Calculated properties

With HSE06 ΔSCF on r2SCAN+rVV10 geometries, we obtain for a surface Ga atom (bonded to 3 N, and to 2 F of the adsorbate; level with the adsorbate-free surface's top heavy atom) beside intact adsorbed MoF6 on GaN(10-10) (clean surface) (θ = 1.01 nm⁻²) (remark: its lab check passed, but had no case like this) a Ga 2p3/2 BE shift from the substrate signal of 1.41 eV.
With HSE06 ΔSCF on r2SCAN+rVV10 geometries, we obtain for a surface Ga atom (bonded to 3 O, and to Cl of the adsorbate; level with the adsorbate-free surface's top heavy atom; one of 2 alike) beside intact adsorbed HfCl4 on bare (010) β-Ga2O3 (θ = 0.73 nm⁻²) (remark: its lab check passed, but had no case like this; the surface is metastable, as it has a lower form; at best metastable, as a reacted form is lower; a bond of the surface opens) a Ga 2p3/2 BE shift from the substrate signal of 0.74 eV.
With PBEsol ΔSCF on r2SCAN+rVV10 geometries, we obtain for a surface Ga atom (bonded to 3 As, and to C of the adsorbate; 0.5 Å below the adsorbate-free surface's top heavy atom) beside intact adsorbed CO on bare GaAs(110) (coverage 0.74 per nm²) (remark: its lab check passed, but had no case like this) a Ga 2p3/2 BE shift from the substrate signal of 0.29 eV.
With PBEsol ΔSCF on r2SCAN+rVV10 geometries, we obtain for a surface Ga atom (bonded to 4 O, and to O of the adsorbate; 2.3 Å below the adsorbate-free surface's top heavy atom) beside the adsorbed product of the step O-SnMe(NMe2)2* + H2O → O-SnMe(NMe2)(OH)* + HNMe2 (earlier: SnMe(NMe2)3 binds at O-H and loses NMe2 as HNMe2) on amorphous InGaZnO4 with 6.9 OH per nm² (coverage 0.86 per nm²) (remark: its lab check passed, but had no case like this; one small patch, and a learned potential made the glass; the surface is metastable, as it has a lower form; the product may have lower forms) a Ga 2p3/2 BE shift from the substrate signal of 0.49 eV.